When B2TeSe4 in No. 87 is calculated with r²SCAN, the electronic part of the relative permittivity (εel) is 9.81.
When CsC2O2 in No. 12 is calculated with r²SCAN, the electronic part of the relative permittivity (εel) is 2.77.
We ran r²SCAN on NaSbO3 (sodium antimonate) in No. 221 and found that its electronic part of the relative permittivity (εel) is 3.69, its min. optical phonon freq. is 96 cm⁻¹, its ω_max(Γ) with LO–TO splitting is 922 cm⁻¹ and its vibrational frequency of sodium moving in phase with its own copies is 133 cm⁻¹.
When ZnSnF6 (zinc hexafluorostannate) in No. 148 is calculated with r²SCAN, the electronic part of the relative permittivity (εel) is 2.25, the lowest optical phonon frequency ω_opt(Γ) is 122 cm⁻¹ and the ω_max(Γ) with LO–TO splitting is 637 cm⁻¹.
When InSiTe3 in No. 148 is calculated with r²SCAN, the electronic part of the relative permittivity (εel) is 10.86.
When FrLaO2 in I-42d is calculated with HSE06, the electronic part of the relative permittivity (εel) is 3.17, the min. optical phonon freq. is 46 cm⁻¹ and the highest phonon frequency is 616 cm⁻¹.
When double perovskite Ba2ZnMoO6 is calculated with r²SCAN, the electronic part of the relative permittivity (εel) is 4.93, the lowest optical phonon frequency ω_opt(Γ) is 120 cm⁻¹, the ω_max(Γ) with LO–TO splitting is 779 cm⁻¹ and the mean polar phonon frequency is 157 cm⁻¹.
We ran r²SCAN on CsNbWO6 in No. 46 and found that its electronic part of the relative permittivity (εel) is 4.70, its lowest optical phonon frequency ω_opt(Γ) is 25 cm⁻¹, its ω_max(Γ) with LO–TO splitting is 965 cm⁻¹ and its mean polar phonon frequency is 30 cm⁻¹.
When KAuTe in No. 51 is calculated with r²SCAN, the electronic part of the relative permittivity (εel) is 5.47.
We ran r²SCAN on Sr2ScAsO6 in No. 164 and found that its electronic part of the relative permittivity (εel) is 3.89, its lowest optical phonon frequency ω_opt(Γ) is -101 cm⁻¹ and its ω_max(Γ) with LO–TO splitting is 863 cm⁻¹.
When CsK2BiF6 in Pmmm is calculated with HSE06, the electronic part of the relative permittivity (εel) is 2.25, the min. optical phonon freq. is 37 cm⁻¹ and the highest phonon frequency is 373 cm⁻¹.
We ran r²SCAN on dolomite-type barium titanium borate and found that its electronic part of the relative permittivity (εel) is 3.85.
We ran r²SCAN on NaTl2GaF6 in No. 225 and found that its electronic part of the relative permittivity (εel) is 2.89, its lowest optical phonon frequency ω_opt(Γ) is 51 cm⁻¹ and its ω_max(Γ) with LO–TO splitting is 524 cm⁻¹.
We ran r²SCAN on MgAl2Se4 in R-3m and found that its electronic part of the relative permittivity (εel) is 5.28.
We ran r²SCAN on NaCl in F-43m and found that its electronic part of the relative permittivity (εel) is 2.05. When NaCl (Fm-3m) is measured, the electronic permittivity is 2.25 (table mostly at 300 K).
When Al4SnS4 in No. 205 is calculated with r²SCAN, the electronic part of the relative permittivity (εel) is 6.31, the lowest optical phonon frequency ω_opt(Γ) is 70 cm⁻¹, the ω_max(Γ) with LO–TO splitting is 462 cm⁻¹ and the dielectric factor 1/ε∞ − 1/ε0 in the Fröhlich coupling is 0.0484.
We ran HSE06 on CPN3 in R-3c and found that its electronic part of the relative permittivity (εel) is 6.43, its lowest optical phonon frequency ω_opt(Γ) is 443 cm⁻¹ and its ω_max(Γ) with LO–TO splitting is 1592 cm⁻¹.
We ran r²SCAN on LiTl2IrCl6 in No. 164 and found that its electronic part of the relative permittivity (εel) is 4.02.
When NaBiCr2O8 in No. 119 is calculated with r²SCAN, the electronic part of the relative permittivity (εel) is 4.44, the lowest optical phonon frequency ω_opt(Γ) is 36 cm⁻¹, the ω_max(Γ) with LO–TO splitting is 1002 cm⁻¹ and the mean polar phonon frequency is 70 cm⁻¹.
When Zn(SeCN)2 in I-4 is calculated with r²SCAN, the electronic part of the relative permittivity (εel) is 3.32, the lowest optical phonon frequency ω_opt(Γ) is 54 cm⁻¹ and the ω_max(Γ) with LO–TO splitting is 2214 cm⁻¹.
When KSnF3 (potassium trifluorostannate(II)) in No. 44 is calculated with r²SCAN, the electronic part of the relative permittivity (εel) is 2.56, the lowest optical phonon frequency ω_opt(Γ) is 20 cm⁻¹ and the ω_max(Γ) with LO–TO splitting is 490 cm⁻¹.
When Hg(SCN)2 (mercury(II) thiocyanate) in No. 12 is calculated with r²SCAN, the electronic part of the relative permittivity (εel) is 3.88.
We ran r²SCAN on NaB2F7 in No. 15 and found that its electronic part of the relative permittivity (εel) is 1.65.
When KScTe2 in No. 156 is calculated with r²SCAN, the electronic part of the relative permittivity (εel) is 6.48.